{"compound": "InSc2YO", "space_group": "#123", "method": "r2SCAN meta-GGA", "reflectance (450 nm) [%]": 52, "reflectance (550 nm) [%]": 52, "reflectance (633 nm) [%]": 57, "reflectance (650 nm) [%]": 58}